According to HSE06 hybrid DFT, the $\mathrm{S_{Se}}$ defect (site 3 of 3) in MoNbSe$_3$Te [P$\bar{3}$m1] (substituted fraction x = 1/18) (remark: doubtful: it includes the strain energy of another functional's geometry) has a ΔE$_{sub}$ of -0.13 eV.
According to optB88-vdW, the $\mathrm{Bi_{Pb}}$ defect in CdPb$_2$S$_2$Se [I4/mmm] (substituted fraction x = 1/10) (remark: doubtful: it includes the strain energy of another functional's geometry) has a ΔE$_{sub}$ of 0.80 eV.
At the r2SCAN meta-GGA level, the $\mathrm{Ni_{Ge}}$ defect in Bi$_2$Ge$_3$O$_9$ [P6$_3$/m] (substituted fraction x = 1/6) shows a ΔE$_{sub}$ of 4.60 eV.
At the r2SCAN meta-GGA level, the $\mathrm{Sr_{Ca}}$ defect in Ga$_4$Zn$_3$PtCa$_2$ [P$\bar{4}$m2] (substituted fraction x = 1/8) shows a ΔE$_{sub}$ of 0.01 eV.